DFT-PBEsol gives the (11-20) trigonal NiCo₃Ru₂ surface [P3m1, no. 156] (6.5 Å film) a density of states within about 0.2 eV of the Fermi energy of 1.362 states/eV per atom, a near-E_F spin polarization of -41.03 % and a largest local magnetic moment (spin contribution) of 1.934 μ_B.
BEEF-vdW gives a Li dopant on a Hg site (Li_Hg) (site 3 of 3) in triclinic Zn₂Hg₃Cd₂Te₇ [P1, no. 1] (1 in 6) a computed largest spacing between adjacent energy levels near the Fermi level of 0.418 eV and a computed E_gap (HOMO-LUMO) of 0.000 eV.
PET-OMat-S (machine-learned potential) gives the (010) monoclinic Co₂NiSe₄ surface [C2/m, no. 12] (3.5 Å film) a γ_surf of 0.26 J/m^2.
r²SCAN+rVV10 predicts that Ni substituting for In in InNbO4 [P2/c] (1 in 4) (remark: doubtful: it includes the strain energy of another functional's geometry) has a substitution energy of 3.42 eV.
r²SCAN+rVV10 gives monoclinic MnC₆N₆H₈O₂ [C2/m, no. 12] a largest local magnetic moment (spin contribution) of 4.378 μ_B.
DFT-PBEsol predicts that a Ga dopant on a Si site (Ga_Si) (4-fold site) in tetragonal CuPd₄Sr₂Si₃ [P-4m2, no. 115] (1 in 12) has a density of states within about 0.4 eV of the Fermi energy of 0.504 states/eV per atom.
PET-OMat-S (machine-learned potential) gives cubic CoRuMgSi [F-43m, no. 216] a bulk modulus B_0 of 177 GPa.
BEEF-vdW gives the (10-10) hexagonal InPdGd surface [P-62m, no. 189] (6.6 Å film) a density of states within about 0.2 eV of the Fermi energy of 1.825 states/eV per atom, a near-E_F spin polarization of -43.99 % and a largest local magnetic moment (spin contribution) of 6.792 μ_B.
hybrid DFT (HSE06) predicts that a (110) film of Sr2Ir (about 8 Å thick, with Co for the outermost Ir) has a density of states within about 0.2 eV of the Fermi energy of 0.404 states/eV per atom, a near-E_F spin polarization of 8.92 % and a largest local magnetic moment (spin contribution) of 2.087 μ_B.
DFT (r2SCAN) predicts that the (001) orthorhombic Ga₂ZnSr surface [Cmcm, no. 63] (13.4 Å film) has a work function Φ of 2.21 eV.
DFT (r2SCAN) gives monoclinic Cd₂BaCs₂S₄ [C2/m, no. 12] a volume per atom of 32.5 Å³/atom.
PBEsol+DMFT gives a Zn dopant on an Ag site (Zn_Ag) in tetragonal AgNiMg₂ [P4/mmm, no. 123] (1 in 8) a largest long-lived d-shell local moment in the paramagnetic state of 0.068 μ_B and a largest equal-time local magnetic moment of any d shell of 0.840 μ_B.
PET-OMat-S (machine-learned potential) predicts that a neutral C self-interstitial (Cᵢ) in monoclinic TiSi₂C₃ [Cm, no. 8] (48-atom cell, from the pure elements) has an energy of formation of 1.50 eV.
BEEF-vdW predicts that the (100) monoclinic TaMgCaN₃ surface [P2₁/m, no. 11] (11.5 Å film) has an electron affinity (EA) of 2.78 eV.
PET-OMat-S (machine-learned potential) predicts that monoclinic Au₃CuAg₁₀ [Pm, no. 6] has a volume per atom of 17.5 Å³/atom.
HLE17 predicts that orthorhombic Si₂Te [Cmcm, no. 63] has a computed electronic band gap of 0.35 eV.